Calculated properties

## O vacancy with 2 H atoms added near the interface between Al2O3 and Al0.25Ga0.75N(0001), 0.8 Å into amorphous Al2O3 from interface 1 (Ga face, (0001), of Al0.25Ga0.75N)
hybrid DFT (HSE06) results
remark: one site in one model; the passivant doesn't stay bonded at the defect; its depth differs with its charge; this method missed its lab check
isotropic Ga-69 hyperfine coupling of the atom with the most spin (charge state +3): 2410.5 MHz

## h-boron nitride, P in an interstitial position (P_i), at the chemical-potential limit giving the lowest formation energy, Δμ(P) = 0 eV (elemental reference)
r2SCAN+rVV10 with HSE06 band edges results
remark: a lower state may be missing; an unsure finite-size correction; not checked against measurements
formation energy with Fermi level at valence band top (charge -3): 17.50 eV

## SiO2(101) surface (α-cristobalite) bearing 4.9 OH/nm² as single silanols, reaction O-Cu(acac)* + N2H4 → O-Cu(NHNH2)* + Hacac (co-reactant's ligand exchange; following O-H* + Cu(acac)2 → O-Cu(acac)* + Hacac; the grafted Cu is bonded to one O of the surface), lateral cell area of 1.63 nm²
r2SCAN+rVV10 results
remark: not checked against measurements
adsorption energy before reaction (negative if bound): -1.44 eV
reaction energy (from the separated reactants to the separated products): 0.42 eV
reaction energy (from the separated reactants to the separated products, at the best site found): 0.33 eV
reaction energy (from the separated reactants to the adsorbed products, before desorption): 0.10 eV
desorption energy of the gaseous product: 0.32 eV

## germanium–germanium bond cleavage of Ge(OGeH3)3–GeH3 by HF2⁻ in water, modelling germanium under its native oxide, associative attack at 1 molar etchant, with 3 more water molecules included explicitly
ωB97M-V/SMD//B3LYP-D4 results
remark: this method missed its lab check; no saddle was found, so a constrained structure stands in for it
electronic energy of the second transition state relative to the separated reactants (Ge-Ge breaks): 73.6 kJ/mol

## reaction Ru(hfac)2(CO)2* → Ru(CF3C(O)CC(CF3)O)(hfac)(CO)2* + H* on Ru(0001) precovered with 5.0 H per nm², 1.59 nm² cell, hfac: hexafluoroacetylacetonate
RPBE//rev-vdW-DF2 results
remark: the search may have missed a lower arrangement of the layer; the reactant is unbound in this method, so this means little
activation barrier from the adsorbed reactant: 1.07 eV

## β-Si3N4(0001) with 6.0 NH2 and 6.0 NH per nm², band of the C-H stretch of CH bonded to two C and Ru (4 modes per cell) at the reacting site after the step N-H* + Ru(EtCp)(dmpd) → N-Ru(EtCp)* + Hdmpd (dmpd = 2,4-dimethylpentadienyl), 1.5 nm² cell
DFT-PBEsol results
remark: not checked against measurements; the product may have lower forms
infrared intensity (per cell, field normal to the surface): 2.4 km/mol

## MgZn3Se4 (P-43m), La on Mg's site, an ordered alloy, with the pure elements as reservoirs
r2SCAN with HSE06 band edges results
remark: not checked against measurements
formation energy with Fermi level in mid gap: -0.66 eV
most stable charge with Fermi level in mid gap: 1 e

## gaseous GeCl2(NMe2), name: dichloro(dimethylamido)germanium
binary-encounter-Bethe (BEB) theory on G0W0 levels//ωB97X-D3(BJ) results
remark: this method missed its lab check
peak total electron-impact ionization cross section: 18.7 Å²